crystal & symmetry & system & theory & remark & ionisation energy [eV] \\
\hline
Pb5S3Se2 & C2/m & (100) surface, 12.2 Å film & HSEsol+SOC & - & 5.33 \\
KScSe2 & R-3m & (11-20) surface, 3.9 Å film & HISS & - & 6.01 \\
In4GaP2As3 & C2 & (100) surface, 18.7 Å film & GGA-PBEsol & - & 4.63 \\
Fr$_2$NbSeBr$_5$ & I4mm & (100) surface plane, 15.1 Å film & HSE & - & 6.74 \\
Cs$_5$HBr$_4$ & I4/mmm & (110) surface plane, 10.7 Å film & r²SCAN & - & 3.84 \\
Hg$_3$STe$_2$ & Cmc2$_1$ & (100) surface plane, 6.7 Å film & SG4 & - & 5.27 \\
CdHg$_3$ZnTe$_5$ & Imm2 & (100) surface plane, 4.5 Å film & GGA-PBEsol & - & 5.05 \\
GeGaSbSe & P3m1 & two-dimensional crystal, 1 layer & r²SCAN+D3(BJ) & doubtful & 5.06 \\